Compound; Symmetry; Method; Result; experimental value
HfTi2Pd; P4mm, No. 99; r2SCAN; "abs(CQ) for Pd 120 MHz; highest pure quadrupole resonance frequency of palladium 36.1 MHz"; -
NiAsO4; I4_1md, No. 109; r²SCAN+U; magnetization M 0.17 μB/atom; -
ZnCo3Fe8O16; P-4m2; r²SCAN+U; "effective DOS Nv (T = 300 K) 6.3e+19 per cm³; E(VB) − E(VB−1) in the spin channel of the valence-band maximum 0.00 eV; energy separation between the spin-up and spin-down valence-band maxima 0.87 eV"; -
Zr2MnRh; Fm-3m, No. 225; r2SCAN; "mean Zr Bader volume 14.9 Å^3; mean Mn Bader volume 17.9 Å^3; mean Rh Bader volume 24.1 Å^3"; -
PbNb3S6; P63/mcm; r2SCAN; K0 68 GPa; -
CaCo2Si3; Cmcm, No. 63; r2SCAN; ρλ along the worst axis 22.4 ×10⁻¹⁶ Ω m²; -
ZrCoRhAl; F-43m, No. 216; r2SCAN; "λ_dip (reflectance) 390 nm; reflectivity at the dip 44 %"; -
NaSr2AlAs3; C2/m, No. 12; r²SCAN+rVV10; volume per atom 25.6 Å^3/atom; -
BiMgO(PO4); P2_1/c, No. 14; r2SCAN; "principal component of the electric field gradient at the bismuth site -68.5 ×10²¹ V/m²; electric field gradient asymmetry η at the bismuth nucleus 0.54; abs(CQ) for Bi 699 MHz; highest pure quadrupole resonance frequency of bismuth 114 MHz; principal component of the electric field gradient at the magnesium site 0.89 ×10²¹ V/m²; electric field gradient asymmetry η at the magnesium nucleus 0.94"; -
YAuO; P4/nmm, No. 129; r2SCAN; "shear elastic modulus 32.6 GPa; Young's modulus (Y) 88.0 GPa; transverse contraction ratio 0.35; mass density 9.39 g/cm^3; hydrostatic bulk modulus 97.1 GPa; universal anisotropy index (5G_V/GR + KV/KR − 6) 1.4"; -
WRu2Ir; Cmcm, No. 63; r2SCAN; "λ_dip (reflectance) 660 nm; reflectivity at the dip 58 %"; -
CaY3Co; C2/m, No. 12; r2SCAN; "abs(CQ) for Co 29.0 MHz; highest pure quadrupole resonance frequency of cobalt 5.89 MHz"; -
alpha-SnSe; -; r²SCAN+rVV10; "in-plane conduction-band effective mass 0.18 m_0; electron DOS effective mass 0.43 m_0; effective density of states in the conduction band at 300 K 7e+18 per cm³; energy separation to the next conduction band 0.64 eV; hole effective mass mp* 0.35 m_0; in-plane effective mass of holes 0.27 m_0"; hole mass 0.15 m_e (orthorhombic, distorted NaCl)
Cs2Hg2SnBr4; I4/mmm, No. 139; r²SCAN+rVV10; "interband ε2 at 3 eV 2.6; interband ε2 at 5 eV 3.2"; -
Pb2MnWO6; Fm-3m, No. 225; r²SCAN+U; "6s-projected electron count per Pb site in the occupied bands 1.9; occupied Pb 6s band centre relative to the VBM -7.36 eV; 6p-projected electron count per Pb site in the occupied bands 0.8; occupied Pb 6p band centre relative to the VBM -4.55 eV; 3d-projected electron count per Mn site in the occupied bands 5.2; occupied Mn 3d band centre relative to the VBM -2.10 eV"; -
La3IrNSe; P21/m; r²SCAN+rVV10; "interband ε2 at 0.5 eV 6.9; interband ε2 at 0.75 eV 9.1; interband ε2 at 1 eV 7.1; interband ε2 at 1.25 eV 5.3; interband ε2 at 1.5 eV 3.9; interband ε2 at 2 eV 5.4"; -